Computed values

Calculations on SrMo5O8(0 1 1) surface [P21/c, #14] with r2SCAN (remark: on (011), nearest to O) yield an energy barrier for H2 dissociation from the molecularly adsorbed state (r²SCAN) of 0.17 eV, a kinetic barrier to dissociative adsorption of H2 gas with the r2SCAN meta-GGA of 0.009 eV and a r2SCAN saddle-point energy for H2 dissociation of 0.01 eV.